Calculated properties

Task: estimate the r2SCAN meta-GGA result for H_i at the fcc Cu asymmetric Σ75 (3 -4 0)/(2 -11 10) GB (52.2° misorientation) (site 2 of 151, sorted from most to least stable with an ML potential, 1.04 solute atoms nm⁻²) (remark: not checked against measurements).
Answer: segregation energy vs. lowest-energy bulk site in Cu (E_seg < 0: bound) -0.25 eV